Compound	Functional	Nearest-neighbour distance to Mo at the preferred adsorption site [Å]	Height h at the preferred adsorption site, above the top atom of the clean surface [Å]	Bader charge at the preferred adsorption site [e]	Unsigned Hirshfeld spin moment of the adatom in its ground-state adsorption site [μ_B]
a single Ti adatom on Mo(110) under 1.5% of biaxial tension	r²SCAN+rVV10	2.52	1.94	0.74	1.16